First-principles data

CuAu-ordered GaAlAs2 (space group P-4m2), H on As's site, an ordered alloy, in the growth that favours it most, with chemical potentials relative to the elements of -0.71 eV for H and -0.9 eV for As | r2SCAN with HSE06 band edges (remark: an unsure finite-size correction; not checked against measurements) | ΔE_f(q = -3) with the Fermi energy at the VBM: 8.28 eV